Calculated properties

Task: estimate the r²SCAN result for P substituting for Si at the coincidence interface of tetragonal MoSi2(110) with Si-terminated 3C-SiC(111) (site of lowest segregation energy, one solute atom per 0.71 nm², near-coincidence match of 4:9 surface cells, in-plane rotation 0.1°, misfit accommodated by straining SiC -2% and -2.3%) (remark: an idealized interface, with no sites tried inside the SiC).
Answer: closest P-Si separation at the solute atom 2.26 angstrom, closest P-Mo separation at the solute atom 2.56 angstrom, net Bader charge of the P solute -1.05 e, Hirshfeld magnetic moment of the P solute 0.00 μB and Voronoi volume V_V of solute P 14.4 Å³